Calculated properties

DFT-r2SCAN predicts that MgPd<sub>4</sub>Sb (space group C2/m) has a bare conduction-electron plasma energy E<sub>p</sub> of 5.65 eV, a lowest of the three principal unscreened plasma energies of 4.85 eV, a lowest plasmon excitation energy of 12.90 eV, a negative of the ratio of the real to the imaginary part of the permittivity at 633 nm of 0.49, a total solar absorptance of an opaque surface of 34 % and a visible transmittance T<sub>vis</sub> at a film thickness of 10 nm of 34 %.
r2SCAN+rVV10 predicts that Sn<sub>2</sub>TeSe<sub>2</sub> (space group Immm) has a bare conduction-electron plasma energy E<sub>p</sub> of 3.77 eV, a lowest of the three principal unscreened plasma energies of 3.10 eV, a lowest plasmon excitation energy of 15.94 eV, a total solar absorptance of an opaque surface of 53 %, a visible transmittance T<sub>vis</sub> at a film thickness of 10 nm of 28 % and a bandwidth of hyperbolic dispersion of 0.25 eV.
DFT-r2SCAN predicts that NiGe (space group P6/mmm) has a bare conduction-electron plasma energy E<sub>p</sub> of 5.02 eV, a lowest of the three principal unscreened plasma energies of 4.03 eV, a lowest plasmon excitation energy of 18.53 eV, a negative of the ratio of the real to the imaginary part of the permittivity at 633 nm of 0.48, a total solar absorptance of an opaque surface of 38 % and a visible transmittance T<sub>vis</sub> at a film thickness of 10 nm of 33 %.
DFT-r2SCAN predicts that Zr<sub>5</sub>Ga<sub>3</sub>O (space group P6<sub>3</sub>/mcm) has a bare conduction-electron plasma energy E<sub>p</sub> of 2.42 eV, a lowest of the three principal unscreened plasma energies of 2.13 eV, a lowest plasmon excitation energy of 16.26 eV, a total solar absorptance of an opaque surface of 48 %, a visible transmittance T<sub>vis</sub> at a film thickness of 10 nm of 25 % and a bandwidth of hyperbolic dispersion of 0.00 eV.
DFT-r2SCAN predicts that LaZn<sub>2</sub> (space group P-62m) has a bare conduction-electron plasma energy E<sub>p</sub> of 2.94 eV, a lowest of the three principal unscreened plasma energies of 2.55 eV, a lowest plasmon excitation energy of 12.37 eV, a negative of the ratio of the real to the imaginary part of the permittivity at 633 nm of 0.33, a total solar absorptance of an opaque surface of 34 % and a visible transmittance T<sub>vis</sub> at a film thickness of 10 nm of 18 %.
DFT-r2SCAN predicts that Sc3CuZn2 (space group P4/mmm) has a bare conduction-electron plasma energy E<sub>p</sub> of 4.54 eV, a lowest of the three principal unscreened plasma energies of 4.19 eV, a lowest plasmon excitation energy of 13.12 eV, a total solar absorptance of an opaque surface of 47 %, a visible transmittance T<sub>vis</sub> at a film thickness of 10 nm of 34 % and a bandwidth of hyperbolic dispersion of 0.00 eV.
DFT-r2SCAN predicts that La<sub>3</sub>Pd<sub>7</sub>As<sub>4</sub> (space group C2/m) has a bare conduction-electron plasma energy E<sub>p</sub> of 2.35 eV, a lowest of the three principal unscreened plasma energies of 1.54 eV, a lowest plasmon excitation energy of 13.10 eV, a total solar absorptance of an opaque surface of 51 %, a visible transmittance T<sub>vis</sub> at a film thickness of 10 nm of 29 % and a bandwidth of hyperbolic dispersion of 0.00 eV.
DFT-r2SCAN predicts that LaPt<sub>2</sub>Ga (space group Pnma) has a bare conduction-electron plasma energy E<sub>p</sub> of 3.00 eV, a lowest of the three principal unscreened plasma energies of 2.46 eV, a lowest plasmon excitation energy of 12.89 eV, a total solar absorptance of an opaque surface of 45 %, a visible transmittance T<sub>vis</sub> at a film thickness of 10 nm of 20 % and a bandwidth of hyperbolic dispersion of 0.00 eV.
DFT-r2SCAN predicts that Zr<sub>5</sub>Si<sub>3</sub> (space group I4/mcm) has a bare conduction-electron plasma energy E<sub>p</sub> of 2.36 eV, a lowest of the three principal unscreened plasma energies of 2.08 eV, a lowest plasmon excitation energy of 17.47 eV, a total solar absorptance of an opaque surface of 46 %, a visible transmittance T<sub>vis</sub> at a film thickness of 10 nm of 26 % and a bandwidth of hyperbolic dispersion of 0.00 eV.
DFT-r2SCAN gives Sr<sub>2</sub>In<sub>3</sub>Al (space group P3m1) a bare conduction-electron plasma energy E<sub>p</sub> of 1.52 eV, a lowest of the three principal unscreened plasma energies of 1.08 eV, a lowest plasmon excitation energy of 11.12 eV, a negative of the ratio of the real to the imaginary part of the permittivity at 633 nm of 0.26, a total solar absorptance of an opaque surface of 40 % and a visible transmittance T<sub>vis</sub> at a film thickness of 10 nm of 15 %.
DFT-r2SCAN gives Mg<sub>2</sub>RhZn (space group Cmcm) a bare conduction-electron plasma energy E<sub>p</sub> of 4.76 eV, a lowest of the three principal unscreened plasma energies of 3.52 eV, a lowest plasmon excitation energy of 13.51 eV, a negative of the ratio of the real to the imaginary part of the permittivity at 633 nm of 0.11, a total solar absorptance of an opaque surface of 39 % and a visible transmittance T<sub>vis</sub> at a film thickness of 10 nm of 28 %.
DFT-r2SCAN gives Ba<sub>2</sub>Mg<sub>3</sub>Ga (space group R-3m) a bare conduction-electron plasma energy E<sub>p</sub> of 3.38 eV, a lowest of the three principal unscreened plasma energies of 3.22 eV, a lowest plasmon excitation energy of 9.41 eV, a negative of the ratio of the real to the imaginary part of the permittivity at 633 nm of 0.49, a total solar absorptance of an opaque surface of 36 % and a visible transmittance T<sub>vis</sub> at a film thickness of 10 nm of 35 %.
DFT-r2SCAN predicts that MgNi<sub>2</sub>Sn (space group P6<sub>3</sub>/mmc) has a bare conduction-electron plasma energy E<sub>p</sub> of 5.86 eV, a lowest of the three principal unscreened plasma energies of 4.55 eV, a lowest plasmon excitation energy of 14.77 eV, a negative of the ratio of the real to the imaginary part of the permittivity at 633 nm of 0.21, a total solar absorptance of an opaque surface of 40 % and a visible transmittance T<sub>vis</sub> at a film thickness of 10 nm of 33 %.
DFT-r2SCAN predicts that Na<sub>2</sub>Mg<sub>2</sub>F<sub>7</sub> (space group Fd-3m) has a bare conduction-electron plasma energy E<sub>p</sub> of 0.66 eV, a lowest plasmon excitation energy of 1.27 eV, a width of the transparent region above the plasmon frequency of 13.83 eV, a total solar absorptance of an opaque surface of 84 %, a visible transmittance T<sub>vis</sub> at a film thickness of 10 nm of 99 % and an average imaginary part of the interband relative permittivity (800–2500 nm) of 1.4.
DFT-r2SCAN gives Sm<sub>2</sub>Pd<sub>2</sub>Pb (space group P4/mbm) a bare conduction-electron plasma energy E<sub>p</sub> of 4.02 eV, a lowest of the three principal unscreened plasma energies of 3.45 eV, a lowest plasmon excitation energy of 10.67 eV, a total solar absorptance of an opaque surface of 43 %, a visible transmittance T<sub>vis</sub> at a film thickness of 10 nm of 28 % and a bandwidth of hyperbolic dispersion of 0.00 eV.
DFT-r2SCAN gives Sr<sub>2</sub>Zn<sub>2</sub>Ge (space group C2/m) a bare conduction-electron plasma energy E<sub>p</sub> of 2.24 eV, a lowest of the three principal unscreened plasma energies of 1.76 eV, a lowest plasmon excitation energy of 11.06 eV, a total solar absorptance of an opaque surface of 51 %, a visible transmittance T<sub>vis</sub> at a film thickness of 10 nm of 34 % and a bandwidth of hyperbolic dispersion of 0.00 eV.
DFT-r2SCAN gives La<sub>3</sub>MgCu<sub>3</sub> (space group Cmcm) a bare conduction-electron plasma energy E<sub>p</sub> of 2.82 eV, a lowest of the three principal unscreened plasma energies of 2.66 eV, a lowest plasmon excitation energy of 11.51 eV, a negative of the ratio of the real to the imaginary part of the permittivity at 633 nm of 0.67, a total solar absorptance of an opaque surface of 34 % and a visible transmittance T<sub>vis</sub> at a film thickness of 10 nm of 30 %.
DFT-r2SCAN predicts that La<sub>8</sub>Zn<sub>2</sub>Sn (space group C2/m) has a bare conduction-electron plasma energy E<sub>p</sub> of 2.44 eV, a lowest of the three principal unscreened plasma energies of 2.04 eV, a lowest plasmon excitation energy of 10.78 eV, a negative of the ratio of the real to the imaginary part of the permittivity at 633 nm of 0.48, a total solar absorptance of an opaque surface of 34 % and a visible transmittance T<sub>vis</sub> at a film thickness of 10 nm of 22 %.
DFT-r2SCAN predicts that MgIn<sub>5</sub>S<sub>8</sub> (space group F-43m) has a bare conduction-electron plasma energy E<sub>p</sub> of 2.81 eV, a lowest plasmon excitation energy of 1.16 eV, a width of the transparent region above the plasmon frequency of 1.90 eV, a total solar absorptance of an opaque surface of 74 %, a visible transmittance T<sub>vis</sub> at a film thickness of 10 nm of 92 % and an average imaginary part of the interband relative permittivity (800–2500 nm) of 0.72.
DFT-r2SCAN gives IrAgGa<sub>4</sub> (space group Cmmm) a bare conduction-electron plasma energy E<sub>p</sub> of 5.27 eV, a lowest of the three principal unscreened plasma energies of 4.90 eV, a lowest plasmon excitation energy of 15.22 eV, a negative of the ratio of the real to the imaginary part of the permittivity at 633 nm of 0.17, a total solar absorptance of an opaque surface of 43 % and a visible transmittance T<sub>vis</sub> at a film thickness of 10 nm of 27 %.
DFT-r2SCAN predicts that Ni<sub>3</sub>Rh<sub>2</sub> (space group I4/mmm) has a bare conduction-electron plasma energy E<sub>p</sub> of 6.92 eV, a lowest of the three principal unscreened plasma energies of 6.10 eV, a negative of the ratio of the real to the imaginary part of the permittivity at 633 nm of 0.74, a total solar absorptance of an opaque surface of 25 %, a visible transmittance T<sub>vis</sub> at a film thickness of 10 nm of 16 % and a bandwidth of hyperbolic dispersion of 0.00 eV.
r2SCAN+rVV10 predicts that Hg<sub>3</sub>Ga<sub>2</sub>I<sub>2</sub> (space group P2/m) has a bare conduction-electron plasma energy E<sub>p</sub> of 3.13 eV, a lowest of the three principal unscreened plasma energies of 1.47 eV, a lowest plasmon excitation energy of 13.15 eV, a total solar absorptance of an opaque surface of 59 %, a visible transmittance T<sub>vis</sub> at a film thickness of 10 nm of 59 % and a bandwidth of hyperbolic dispersion of 1.43 eV.
DFT-r2SCAN predicts that BiO<sub>2</sub> (space group I4/m) has a bare conduction-electron plasma energy E<sub>p</sub> of 1.98 eV, a lowest of the three principal unscreened plasma energies of 1.39 eV, a lowest plasmon excitation energy of 1.33 eV, a width of the transparent region above the plasmon frequency of 0.82 eV, a total solar absorptance of an opaque surface of 74 % and a visible transmittance T<sub>vis</sub> at a film thickness of 10 nm of 84 %.
DFT-r2SCAN predicts that Sc3RuPt2Ge3 (space group Amm2) has a bare conduction-electron plasma energy E<sub>p</sub> of 3.70 eV, a lowest of the three principal unscreened plasma energies of 1.81 eV, a lowest plasmon excitation energy of 16.87 eV, a total solar absorptance of an opaque surface of 48 %, a visible transmittance T<sub>vis</sub> at a film thickness of 10 nm of 28 % and a bandwidth of hyperbolic dispersion of 0.08 eV.